Formula  Symmetry  System  Method  Remark  Result
zinc-blende CdTe  -  -1% equibiaxial strain in (111)  bond-order (force field)  -  total energy per atom referenced to zero strain 1.486 meV/atom; average in-plane stress (tensile positive) -0.703 GPa
ordered In0.5Ga0.5Se  R3m, no. 160  +2% equibiaxial strain in (0001)  PET-OMat-S+D3(BJ) (machine-learned potential)  -  lowest optical phonon frequency at Γ (imaginary shown as negative) 44.57 cm^-1
ScInN2  Cm  -3.6% uniaxial strain along [100], other dimensions held  RPBE  -  calculated bandgap 0.90 eV
MoTiS4  Pm, no. 6  -  PBE+D3(BJ)  -  formation energy -1.09 eV per atom
cubic CsPbBr3  Pm-3m  -  PBE+D3  -  calculated bandgap 1.68 eV
luzonite-type In0.75Ga0.25As  P-43m, no. 215  -1.5% equibiaxial strain in (001)  PBE+D3  -  total energy per atom referenced to zero strain 2.930 meV/atom; average in-plane stress (tensile positive) -1.170 GPa
Ga2In4P3As3  Cm, no. 8  -1.5% equibiaxial strain in (001)  optB86b-vdW  doubtful: the gap is so narrow that the bands may be inverted  m_h* (harmonic average over directions) 0.068 m0
PtW2VS8  P3m1, no. 156  at p = 1 GPa  PBE+D3(BJ)  -  magnetic moment 0.02 μB/atom